Computed values

According to HISS, a neutral Ca-on-Ba antisite in Ba2Sr2Ca3 (space group R-3m) (28-atom cell) has a DOS within ~0.4 eV of E_F of 1.187 states/eV per atom.
At the r2SCAN+rVV10 level, GaZn2Rh (space group P4/mmm) shows a DOS within ~0.4 eV of E_F of 0.370 states/eV per atom.
At the N12 level, neutral V_Ga in GaPdRuHf (space group I-4m2) (32-atom cell) shows a DOS within ~0.4 eV of E_F of 0.412 states/eV per atom.
According to r2SCAN, Zn substituting for Al (site 3 of 3) in Y2RhAl8 (space group P4/mmm) (12.5% Zn) has a DOS within ~0.4 eV of E_F of 0.277 states/eV per atom.
According to PBEsol, Sr2GeAsSb (space group P-1) has a DOS within ~0.4 eV of E_F of 0.190 states/eV per atom.
At the revTPSS level, neutral Bi_i in Bi2Rh2Y (space group Pmmn) (30-atom cell) shows a DOS within ~0.4 eV of E_F of 0.551 states/eV per atom.
At the r2SCAN level, Ta substituting for Np in NpP (space group Fm-3m) (1 in 16) shows a DOS within ~0.4 eV of E_F of 1.101 states/eV per atom, a spin polarization around the Fermi energy of 66.43 %, a net spin magnetic moment per cell of 54.13 μB and a maximum site-projected spin moment of 3.515 μB.
At the HSE06 level, Bi_Sn in D019 SnTi3 (1 in 6) shows a DOS within ~0.4 eV of E_F of 0.803 states/eV per atom.